Calculated properties

## W4S4Te3Se (space group No. 8)
rev-vdW-DF2 results
mixing energy relative to WSSe and WSTe in the P-6m2 structure: 1.405 meV/atom

## W4S4TeSe3 (space group No. 8)
r2SCAN+D3(BJ) results
mixing energy relative to WSSe and WSTe in the P-6m2 structure: 1.172 meV/atom

## W2S2TeSe (space group No. 44)
MS-PBEl results
remark: doubtful: it includes the strain energy of another functional's geometry
mixing energy relative to WSSe and WSTe in the P-6m2 structure: -2.655 meV/atom